glassy Si₀.₈Al₀.₂O₀.₇₉₇N₀.₇₃₅ was studied in r2SCAN+rVV10 (remark: a learned potential made the glass), where its Cahill-Pohl minimum thermal conductivity at 300 K equals 1.4 W/m-K, its high-temperature minimum thermal conductivity (Cahill model) equals 1.9 W/m-K, its longitudinal sound velocity v_l equals 8.22 km s⁻¹ and its transverse sound velocity equals 4.78 km s⁻¹. Hf$_{0.39}$Zr$_{0.36}$La$_{0.25}$O$_{1.875}$ glass was studied in r2SCAN+rVV10 (remark: a learned potential made the glass), where its harmonic vibrational heat capacity per unit mass at 100 K equals 0.144 J/g·K, its harmonic vibrational heat capacity per unit mass at 150 K equals 0.214 J/g·K, its harmonic vibrational heat capacity per unit mass at 200 K equals 0.268 J/g·K, its harmonic vibrational heat capacity per unit mass at 250 K equals 0.307 J/g·K, its harmonic vibrational heat capacity per unit mass at 300 K equals 0.335 J/g·K and its harmonic vibrational heat capacity per unit mass at 400 K equals 0.369 J/g·K. glassy Si₄₃N₂₇C₂₁H₉ (density 2.429 g/cm³) was studied in r2SCAN+rVV10 (remark: a learned potential made the glass; this method failed its lab check; its conductivities tend to be low), where its Allen–Feldman κ at 600 K equals 1.33 W/m-K. Within r2SCAN meta-GGA, amorphous Zr75Mo25 (remark: a learned potential made the glass) is found to have a ρ (Kubo-Greenwood, 300 K) of 136 μΩ cm. Within r2SCAN+rVV10, amorphous Si49Se51 (remark: a learned potential made the glass) is found to have a mean Born effective charge (BEC) on selenium atoms of -1.29 e and a mean Born effective charge (BEC) on silicon atoms of 1.34 e. Within HSE06 hybrid DFT, a Ti dopant on a Si site (Ti_Si) in glassy N₅₇.₁₄Si₄₂.₈₆ (site average) (remark: this method missed its lab check in oxides; a learned potential made the glass; only 1 of 6 sites gave a value) is found to have an ε_vert(-1→-2) − E_VBM of 5.14 eV, an E_CBM − ε_vert(-1→-2) of -0.70 eV, an ε_vert(-2→-1) − E_VBM of 0.91 eV and an E_CBM − ε_vert(-2→-1) of 3.19 eV. glassy (SiO₂)₀.₆₁(SrO)₀.₂₁(GeO₂)₀.₁₈ was studied in r2SCAN with HSE06's shift (remark: a learned potential made the glass), where its computed Tauc gap energy E_T equals 5.748 eV and its optical constant n at 633 nm equals 1.568. Within r2SCAN meta-GGA, glassy (SiO₂)₀.₅₂(CaO)₀.₄₈ (remark: a learned potential made the glass) is found to have an ε_s of 8.350. glassy Si₅₉O₅H₃₆ (at.%, density 1.807 g/cm³) was studied in r2SCAN with HSE06's shift (remark: a learned potential made the glass; this method failed a lab check: refractive index), where its optical constant n at 633 nm equals 2.902. glassy Hf₀.₅₁Al₀.₄₉O₁.₄₅₇N₀.₁₉₉ was studied in r2SCAN+rVV10 (remark: a learned potential made the glass; this method failed its lab check; its conductivities tend to be low), where its Allen–Feldman κ at 600 K equals 1.11 W/m-K. glassy Hf₀.₆La₀.₄O₁.₃₇₇N₀.₂₈₂ was studied in r2SCAN+rVV10 (remark: a learned potential made the glass; this method failed its lab check; its conductivities tend to be low), where its Allen–Feldman κ at 100 K equals 0.409 W/m-K, its Allen–Feldman κ at 150 K equals 0.547 W/m-K, its Allen–Feldman κ at 200 K equals 0.648 W/m-K, its Allen–Feldman κ at 250 K equals 0.718 W/m-K, its Allen–Feldman κ at 400 K equals 0.825 W/m-K and its Allen–Feldman κ at 500 K equals 0.857 W/m-K. glassy (HfO₂)₀.₈₄₄(Nb₂O₅)₀.₀₉₈(La₂O₃)₀.₀₅₈ was studied in r2SCAN+rVV10 (remark: a learned potential made the glass), where its Cahill-Pohl minimum thermal conductivity at 300 K equals 0.84 W/m-K, its high-temperature minimum thermal conductivity (Cahill model) equals 0.92 W/m-K, its longitudinal sound velocity v_l equals 4.51 km s⁻¹ and its transverse sound velocity equals 2.30 km s⁻¹.